DFT results

[r2SCAN+U] Fe2PdO5 (C2/c): rms displacement u_rms of Fe along [100] at T = 298 K = 0.064 Å, root mean square displacement (RMSD) of Fe along the crystallographic b axis at 298 K = 0.067 Å, Fe c-axis RMS displacement at 298 K = 0.067 Å, rms displacement u_rms of Pd along [100] at T = 298 K = 0.055 Å, root mean square displacement (RMSD) of Pd along the crystallographic b axis at 298 K = 0.049 Å, Pd c-axis RMS displacement at 298 K = 0.051 Å
[r2SCAN] CaLa2SnO6 (R-3): O c-axis RMS displacement at 298 K = 0.127 Å, u_rms of O perpendicular to c at 298 K = 0.101 Å
[r2SCAN] La2Zr2O5Se2 (I4/mmm): La c-axis RMS displacement at 298 K = 0.088 Å, u_rms of La perpendicular to c at 298 K = 0.067 Å, Zr c-axis RMS displacement at 298 K = 0.069 Å, u_rms of Zr perpendicular to c at 298 K = 0.061 Å, O c-axis RMS displacement at 298 K = 0.092 Å, u_rms of O perpendicular to c at 298 K = 0.093 Å
[r2SCAN] Sr4(CN2)N2 (Pnma): rms displacement u_rms of Sr along [100] at T = 298 K = 0.100 Å, root mean square displacement (RMSD) of Sr along the crystallographic b axis at 298 K = 0.095 Å, Sr c-axis RMS displacement at 298 K = 0.107 Å, rms displacement u_rms of C along [100] at T = 298 K = 0.118 Å, root mean square displacement (RMSD) of C along the crystallographic b axis at 298 K = 0.112 Å, C c-axis RMS displacement at 298 K = 0.117 Å
[r2SCAN] o-MgB12C2: rms displacement u_rms of C along [100] at T = 298 K = 0.050 Å, root mean square displacement (RMSD) of C along the crystallographic b axis at 298 K = 0.054 Å, C c-axis RMS displacement at 298 K = 0.052 Å
[r2SCAN] CrRh2Te4 (C2/m): rms displacement u_rms of Te along [100] at T = 298 K = 0.091 Å, root mean square displacement (RMSD) of Te along the crystallographic b axis at 298 K = 0.082 Å, Te c-axis RMS displacement at 298 K = 0.081 Å
[r2SCAN] Sr6Cr9O2S22 (R-3): S c-axis RMS displacement at 298 K = 0.119 Å, u_rms of S perpendicular to c at 298 K = 0.109 Å
[r2SCAN] Sr2PdH4 (Pnma): rms displacement u_rms of H along [100] at T = 298 K = 0.198 Å, root mean square displacement (RMSD) of H along the crystallographic b axis at 298 K = 0.187 Å, H c-axis RMS displacement at 298 K = 0.196 Å
[r2SCAN] Ba2LaO3 (Immm): rms displacement u_rms of O along [100] at T = 298 K = 0.097 Å, root mean square displacement (RMSD) of O along the crystallographic b axis at 298 K = 0.122 Å, O c-axis RMS displacement at 298 K = 0.099 Å
[r2SCAN] Eu3(BO3)2 (C2/c): rms displacement u_rms of Eu along [100] at T = 298 K = 0.088 Å, root mean square displacement (RMSD) of Eu along the crystallographic b axis at 298 K = 0.079 Å, Eu c-axis RMS displacement at 298 K = 0.090 Å, rms displacement u_rms of B along [100] at T = 298 K = 0.088 Å, root mean square displacement (RMSD) of B along the crystallographic b axis at 298 K = 0.076 Å, B c-axis RMS displacement at 298 K = 0.093 Å
[r2SCAN] Ti2Ni2AlSb (I-42d): Ti c-axis RMS displacement at 298 K = 0.066 Å, u_rms of Ti perpendicular to c at 298 K = 0.066 Å, Ni c-axis RMS displacement at 298 K = 0.065 Å, u_rms of Ni perpendicular to c at 298 K = 0.065 Å, Al c-axis RMS displacement at 298 K = 0.069 Å, u_rms of Al perpendicular to c at 298 K = 0.072 Å
[r2SCAN] Ca2Mg5Si8O22(OH)2 (C2/m): rms displacement u_rms of H along [100] at T = 298 K = 0.111 Å, root mean square displacement (RMSD) of H along the crystallographic b axis at 298 K = 0.183 Å, H c-axis RMS displacement at 298 K = 0.184 Å, rms displacement u_rms of Si along [100] at T = 298 K = 0.064 Å, root mean square displacement (RMSD) of Si along the crystallographic b axis at 298 K = 0.064 Å, Si c-axis RMS displacement at 298 K = 0.060 Å
[r2SCAN] PdGaF6 (P-1): rms displacement u_rms of F along [100] at T = 298 K = 0.106 Å, root mean square displacement (RMSD) of F along the crystallographic b axis at 298 K = 0.102 Å, F c-axis RMS displacement at 298 K = 0.109 Å
[r2SCAN] Cu3O2F2 (P21/c): rms displacement u_rms of Cu along [100] at T = 298 K = 0.089 Å, root mean square displacement (RMSD) of Cu along the crystallographic b axis at 298 K = 0.092 Å, Cu c-axis RMS displacement at 298 K = 0.084 Å, rms displacement u_rms of O along [100] at T = 298 K = 0.083 Å, root mean square displacement (RMSD) of O along the crystallographic b axis at 298 K = 0.087 Å, O c-axis RMS displacement at 298 K = 0.086 Å
[r2SCAN] In2TiO5 (Pnma): rms displacement u_rms of In along [100] at T = 298 K = 0.073 Å, root mean square displacement (RMSD) of In along the crystallographic b axis at 298 K = 0.063 Å, In c-axis RMS displacement at 298 K = 0.070 Å, rms displacement u_rms of Ti along [100] at T = 298 K = 0.071 Å, root mean square displacement (RMSD) of Ti along the crystallographic b axis at 298 K = 0.051 Å, Ti c-axis RMS displacement at 298 K = 0.065 Å
[r2SCAN] GdGaGe2O7 (P21/c): rms displacement u_rms of Ge along [100] at T = 298 K = 0.067 Å, root mean square displacement (RMSD) of Ge along the crystallographic b axis at 298 K = 0.056 Å, Ge c-axis RMS displacement at 298 K = 0.066 Å, rms displacement u_rms of O along [100] at T = 298 K = 0.095 Å, root mean square displacement (RMSD) of O along the crystallographic b axis at 298 K = 0.078 Å, O c-axis RMS displacement at 298 K = 0.089 Å